DFT results

W_Ga with added F near the a-Al2O3/a-InGaZnO4 interface, within non-crystalline InGaZnO4, 6.7 Å from interface no. 1 | HSE06 (remark: one site in one model; includes a wider rearrangement of the stack; not checked against measurements) | defect passivation energy, F2 molecule reference, mid-gap Fermi level of amorphous InGaZnO4 (negative = energy released) -1.83 eV | ΔE_pass for HF → passivated defect + 1/2 H2, E_F at midgap of a-InGaZnO4 (negative = exothermic) 1.07 eV
an O vacancy with added F near the interface of amorphous SiO2 on amorphous InGaZnO4 (model 2), 1.3 Å into the amorphous InGaZnO4 from interface 2 | r²SCAN (remark: one site in one model; a lower structure may be missing; not checked against measurements) | defect passivation energy, F2 molecule reference, mid-gap Fermi level of amorphous InGaZnO4 (negative = energy released) -3.71 eV | ΔE_pass for HF → passivated defect + 1/2 H2, E_F at midgap of a-InGaZnO4 (negative = exothermic) -0.89 eV